DFT results

| formula | symmetry | functional | electronic band gap used (HSE06 hybrid functional, spin-orbit effects included) [eV] |
|---|---|---|---|
| monoclinic Cu2CdGeTe2S2 | C2, #5 | r2SCAN's bands fitted to HSE06's (with spin-orbit coupling) | 1.02 |